Computed values

crystal	space group	functional	calculated band gap with spin-orbit coupling [eV]
RhPtGa	Pnma, #62	r2SCAN	0.00
Pd8Sn2P	C2/m, #12	r2SCAN	0.00
Ba3Zn2In2Sn4	P-3m1	HSE06	0.00
AgAu2Sn2	Immm, #71	r2SCAN	0.00
Zr5Si2Bi2	Cmce, #64	r2SCAN	0.00
Sr2Mg3Pt2	C2/m	r2SCAN	0.00
Ta3V8Sn	P3m1	r2SCAN	0.00
WPdPt	Imm2, #44	r2SCAN	0.00